Computed values

Task: estimate the r2SCAN result for BaZn₃Sn₃ in R3̄m, no. 166.
Answer: field gradient Vzz (Ba) -4.52 ×10²¹ V/m², field gradient's asymmetry (Ba) 0.00, quadrupole coupling size (Ba) 25.8 MHz, highest NQR line (Ba) 12.9 MHz, field gradient Vzz (Zn) -3.54 ×10²¹ V/m² and field gradient's asymmetry (Zn) 0.65

Task: estimate the r2SCAN result for Np(P₂S₆)₂ in I4₁/a, no. 88.
Answer: shear modulus 6.4 GPa, Young's modulus 17.4 GPa, Poisson ratio 0.37, density 2.90 g/cm³, hydrostatic bulk modulus 18.9 GPa and universal anisotropy index 8.0

Q: What does r2SCAN give for Cu₂ZrTeSe₂ in C2/m, no. 12?
A: The elastic constant (C46) is 1.3 GPa.

Task: estimate the r²SCAN+rVV10 result for Na3PaGe2Te6 in C2/m.
Answer: electron density of states mass 22 m_e, effective density of conduction states at 300 K 2.6e+21 per cm³, distance to the next conduction band 0.04 eV, hole mass 0.66 m_e, hole density of states mass 2.2 m_e and effective density of valence states at 300 K 8.4e+19 per cm³